Calculated properties

Formula  Space group  Functional  Energy of formation [eV per atom]
YCuSb2  No. 129  r²SCAN  -0.70
Sr2Al3Ge  P-6m2  r²SCAN  -0.40
Ba3Al4  No. 71  r²SCAN  -0.22
FeRhPd  No. 107  r²SCAN  -0.10
Ca2NiIr2  No. 71  r²SCAN  -0.40
C14H15BrN2O4  No. 4  r2SCAN+rVV10  -0.24
NaLi2Co(CO3)(PO4)  No. 4  r2SCAN+U  -2.15
ScFeRh2  No. 225  r²SCAN  -0.61
NiPtTe2  No. 160  r2SCAN+rVV10  -0.24
C6H7N2NaO6  P-1  r2SCAN+rVV10  -0.74
CoPt2Cu  No. 166  r²SCAN  -0.11
CeRuGeH2  No. 63  r²SCAN  -0.63